Computed values

diffusion of the Ti self-interstitial along the coincidence interface of C54 TiSi2(001) with two sheets of graphene (matched at 1:4 surface cells, rotated by 0.1°, graphene strained by -2.8% and -3.4%, with a the shortest axis and c the longest) was studied in rev-vdW-DF2 (remark: the same calculation in r2SCAN missed its lab check; an idealized interface; the defect's lowest form includes an antisite, and might come apart; a path might leave an antisite behind), where its migration barrier in the easiest direction minus the bulk's, plus the segregation energy equals -1.91 eV. Within rev-vdW-DF2, an ordered monolayer of the thiol C7H8S (R-SH → RS* + ½ H2, R = benzyl) on clean Pt(111) single-crystal surface (3.75 molecules/nm², 1 per cell) (remark: this kind of calculation missed its lab check; such changes were mostly too negative) is found to have a change in work function on coating of -2.05 eV. CH3O* → CH3* + O* on Si-terminated HfSi(210) (b < c < a) was studied in harmonic transition-state theory on rev-vdW-DF2 (remark: this method missed its lab check on barriers; a structure isn't fully relaxed), where its log10 of the forward rate constant in s⁻¹ (200 °C) equals -0.5, its log10 of the forward rate constant in s⁻¹ (300 °C) equals 1.8, its log10 of the forward rate constant in s⁻¹ (400 °C) equals 3.5 and its log10 of the backward rate constant in s⁻¹ (300 °C, per site at unit coverages) equals -5.2. Within r2SCAN+rVV10, rock salt Al0.75Sc0.25N with Zn on 8.33% of the cation sites and Zr on 8.33% of the cation sites (stress-free, one quasi-random Al28Sc12Zr4Zn4N48 cell) (remark: this method missed its lab check) is found to have an energy relative to the wurtzite phase of 109.5 meV per formula unit. Within HSE06 on r2SCAN geometries, an extra Ag atom in amorphous Al2O3 (charge +1, Fermi level at mid-gap, mean over cells' lowest sites) (remark: not checked against measurements; a learned potential made the glass; the glass settled further in some cells) is found to have a solution energy (against a free Ag atom) of -0.93 eV. Within r2SCAN+rVV10//rev-vdW-DF2, the reaction Cu(CH3CH(CH2)CH3)* + H* → Cu* + CH3CH(CH3)CH3* on Al/Cu-terminated θ-CuAl2(101) (remark: the same calculation in rev-vdW-DF2 missed its lab check; a bond is so stretched that an adsorbate may be little more than its pieces; the barrier may be far too high, as the path may not begin at the reactant's lowest pose; the path may not begin at the reactant's pose) is found to have an activation barrier from the separately adsorbed reactants of 1.19 eV. Within TASK, substitutional nitrogen (N_O) with additional hydrogen near the a-Al2O3/a-InGaZn4O7 heterointerface (a-InGaZn4O7 side of interface 1, d = 2.2 Å) (remark: one site in one model; shallow levels aren't counted; the passivant doesn't stay bonded at the defect; includes a wider rearrangement of the stack; a more oxidized form may be more stable; its depth differs with its charge) is found to have a stable charge with the Fermi level at the VBM of amorphous InGaZn4O7 of 6 e and a stable charge with the Fermi level at the CBM of amorphous InGaZn4O7 of 0.00 e. A Zn atom (bonded to 4 O; 3.64 Å from the defect) at an O vacancy (charge 0; the missing O was bonded to 2 Ga and 1 Zn; nearest metals Ga at 1.5 Å, Ga at 1.6 Å, Zn at 2.2 Å, Zn at 3.6 Å and Zn at 3.6 Å) in amorphous mixed oxide of indium, gallium and zinc in the atomic proportions 1:4:1 was studied in LAK on r2SCAN geometries (remark: such values missed their lab check; a learned potential made the glass), where its quadrupole coupling C_Q of ⁶⁷Zn equals 42.2 MHz. An O atom (neighbours Ga at 1.85 Å (which has 4 O), Ga at 1.90 Å (3 O), In at 2.16 Å (5 O); 2.93 Å from the defect) at an O vacancy (charge 0; the missing O was bonded to 1 In, 1 Ga and 1 Zn; nearest metals Ga at 1.6 Å, Zn at 1.6 Å, In at 1.9 Å, Ga at 3.5 Å and Ga at 3.6 Å) in a-InGaZnO4 (cooling rate 3 K/ps) was studied in r2SCAN with half a core hole (remark: such values missed their lab check; a learned potential made the glass), where its shift of the onset of the O K-edge absorption (relative to the same atom without the defect) equals -0.59 eV and its shift of the centroid of the O K-edge absorption (relative to the same atom without the defect) equals 0.01 eV. Within HSE06 ΔSCF on r2SCAN geometries, a random atom in amorphous mixed oxide of indium, gallium and zinc in the atomic proportions 1:3:6 (defect-free) (remark: not checked against measurements; a learned potential made the glass) is found to have a core-level O 1s binding-energy shift (relative to its element's mean in the defect-free film, mean over the 6 sites where it's bonded to 1 In and 3 Zn) of -0.36 eV, a core-level O 1s binding-energy shift (relative to its element's mean in the defect-free film, mean over the 3 sites where it's bonded to 4 Zn) of -0.06 eV, a core-level Zn 2p binding-energy shift (relative to its element's mean in the defect-free film, mean over 16 sites) of 0.05 eV, a core-level Zn 2p binding-energy shift (relative to its element's mean in the defect-free film, lowest of 16 sites) of -0.53 eV, a core-level Zn 2p binding-energy shift (relative to its element's mean in the defect-free film, highest of 16 sites) of 0.62 eV and a scatter (1σ) of the core-level Zn 2p binding-energy shift (over 16 sites) of 0.34 eV. Within r2SCAN+rVV10//rev-vdW-DF2, the reaction Co(iPr-amd)2* → Co(iPr-amd)* + iPr-amd* on Co/Si-terminated CoSi(100) (iPr-amd: N,N'-diisopropylacetamidinate) (remark: the same calculation in rev-vdW-DF2 missed its lab check; the energy of spin polarization is rev-vdW-DF2's; close to its periodic image, so may depend on the cell's size; may be bound too weakly, as this method favours another spin; no saddle was found on the path; the slab's lower magnetic state isn't used) is found to have an energy of the proposed path's top above the adsorbed reactant of 0.00 eV and an energy of the proposed path's top relative to the gas-phase reactant of -3.99 eV. An In atom (bonded to 5 O; 2.93 Å from the defect) at interstitial H (charge +1; as a hydroxyl; nearest metals Zn at 2.4 Å, Zn at 2.5 Å, Zn at 2.5 Å, In at 2.6 Å and Zn at 2.6 Å) in non-crystalline In-Zn oxide of metal composition In:Zn = 1:2 was studied in DFT (r2SCAN) (remark: such values missed their lab check, which had only other elements; a learned potential made the glass), where its quadrupole coupling C_Q of ¹¹⁵In equals 245 MHz and its field-gradient asymmetry η equals 0.24. The reaction N-Ta(NMe2)4* + H → N-Ta(NMe2)3(NMeCH2)* + H2 (hydrogen abstraction by a radical; following N-H* + Ta(NMe2)5 → N-Ta(NMe2)4* + HNMe2; the grafted Ta is bonded to one N of the surface) on θ-TaN(0001), with a full layer of NH in the places of the next N (0.89 nm² cell) was studied in RPBE//r2SCAN+rVV10 (remark: not checked against measurements; its electronic state is in doubt), where its adsorption energy before reaction (negative if bound) equals 0.05 eV, its reaction energy (from the separated reactants to the separated products) equals -1.03 eV, its reaction energy (from the separated reactants to the adsorbed products, before desorption) equals -1.00 eV and its desorption energy of the gaseous product equals -0.03 eV. The band of the symmetric C-H stretch of CH3 bonded to Si (one mode per cell) at the reacting site after the step SiH3CH3(g) → SiH3* + CH3* (at the two atoms of one dimer (bare Si and bare Ge)) on Si(001)-2×1 with all other surface sites capped by H (2.4 nm² supercell) was studied in rev-vdW-DF2 (remark: the product may have lower forms), where its mean length of the stretching bonds equals 1.103 Å. Within r2SCAN+rVV10, the etch step *NbF4 + *F → NbF5(g) (the Nb is an adatom, and takes F from the terrace) on Nb(110) with 0.8 F per nm² on its terrace (1.23 nm² cell) is found to have a Nb-F distance at the transition state (a bond that the reaction forms) of 2.61 Å and a lower bound on the transition state's imaginary frequency of 58 cm-1. a C vacancy near the interface of SiO2 on 4H-SiC(1-100) (0.2 Å into the 4H-SiC from interface 2, at a site bonded to 1 O + 3 Si) was studied in hybrid DFT (HSE06) (remark: one site in one model; a metastable level; the defect moves or rebonds away from this site; includes a wider rearrangement of the stack; this method missed its lab check), where its transition level above valence band of 4H-SiC (+2/+1) equals 0.54 eV, its transition level below conduction band of 4H-SiC (+2/+1) equals 2.60 eV, its transition level above valence band of amorphous SiO2 (+2/+1) equals 3.04 eV, its transition level below conduction band of amorphous SiO2 (+2/+1) equals 4.44 eV, its transition level above valence band of 4H-SiC (+1/0) equals 0.09 eV and its transition level below conduction band of 4H-SiC (+1/0) equals 3.05 eV.